Computed values

Crystal; Symmetry; Method; Remark; Excess enthalpy over a mechanical mixture of P4/mmm V3Al and P4/mmm Nb3Al [meV/atom]
tetragonal Al2V3Nb3; I4mm; WC; doubtful: it includes the strain energy of another functional's geometry; 54.22